LAK on r2SCAN geometries run on non-crystalline Ga-Zn oxide of metal composition Ga:Zn = 1:5, Zn atom (with a share of the trapped electrons; neighbours O at 1.95, 1.99 and 2.04 Å; nearest metal Zn at 2.41 Å; 1.83 Å from the defect) at an O vacancy holding one H (charge -1; as H on metal; the missing O was bonded to 4 Zn; nearest metals Zn at 1.6 Å, Zn at 1.8 Å, Zn at 1.8 Å, Zn at 2.5 Å and Zn at 3.4 Å) (remark: such values missed their lab check; a learned potential made the glass; metals trap two of the electrons, and in HSE06 such forms are almost never as stable as charge +1) finished: QCC C_Q for Zn-67 = 13.0 MHz, EFG asymmetry parameter η = 0.14
r2SCAN meta-GGA run on In-Ga-Zn oxide (amorphous, 1:3:6 metal atomic ratio), Zn atom (bonded to 4 O; 3.11 Å from the defect) at an O vacancy holding one H (charge -1; as H on metal; the missing O was bonded to 3 In and 1 Zn; nearest metals In at 2.1 Å, Zn at 2.3 Å, In at 2.4 Å, In at 2.4 Å and In at 3.1 Å) (remark: such values missed their lab check; a learned potential made the glass; it may ionize in a larger cell; metals trap two of the electrons, and in HSE06 such forms are almost never as stable as charge +1) finished: QCC C_Q for Zn-67 = 23.0 MHz, EFG asymmetry parameter η = 0.08